With r2SCAN+rVV10, we obtain for rhombohedral CrNb3Se8 (space group R3m) a largest atom-resolved magnetic moment of 2.60 μB, a spontaneous magnetization of 0.00 T, a spin polarization ratio at the Fermi energy (absolute value) of 0.00 % and a ferromagnetic stabilization energy relative to the lowest competing magnetic order of -22 meV per magnetic atom.
Calculations on monoclinic Y2Co2Se5 (space group C2/c) with r2SCAN+rVV10 yield a largest atom-resolved magnetic moment of 2.27 μB, a spontaneous magnetization of 0.00 T and a ferromagnetic stabilization energy relative to the lowest competing magnetic order of -74 meV per magnetic atom.
Calculations on trigonal MnAlZr2O5N (space group P31m) with r2SCAN+U (remark: the magnetic order is undecided) yield a largest atom-resolved magnetic moment of 3.95 μB, a spontaneous magnetization of 0.00 T and a ferromagnetic stabilization energy relative to the lowest competing magnetic order of -100 meV per magnetic atom.
Calculations on orthorhombic Hf3Nb2Fe5Sb5 (space group Imm2) with r2SCAN (remark: the magnetic order is undecided) yield a largest atom-resolved magnetic moment of 1.36 μB, a spontaneous magnetization of 0.00 T, a spin polarization ratio at the Fermi energy (absolute value) of 0.00 % and a ferromagnetic stabilization energy relative to the lowest competing magnetic order of -7 meV per magnetic atom.
Calculations on monoclinic Mg2Cr5C3 (space group P21/m) with r2SCAN (remark: the magnetic order is undecided) yield a largest atom-resolved magnetic moment of 2.62 μB, a spontaneous magnetization of 0.00 T and a spin polarization ratio at the Fermi energy (absolute value) of 0.00 %.
With r2SCAN, we obtain for monoclinic Ba4PtIr2O12 (space group C2/m) (remark: the magnetic order is undecided) a largest atom-resolved magnetic moment of 0.96 μB and a spontaneous magnetization of 0.00 T.
Calculations on triclinic GaCrGeS5 (space group P-1) with r2SCAN+rVV10 yield a largest atom-resolved magnetic moment of 2.75 μB, a spontaneous magnetization of 0.00 T and a ferromagnetic stabilization energy relative to the lowest competing magnetic order of -2 meV per magnetic atom.
Calculations on rhombohedral NiCr2ZrO6 (space group R3) with r2SCAN+U (remark: the magnetic order is undecided) yield a largest atom-resolved magnetic moment of 2.43 μB, a spontaneous magnetization of 0.22 T and a ferromagnetic stabilization energy relative to the lowest competing magnetic order of -28 meV per magnetic atom.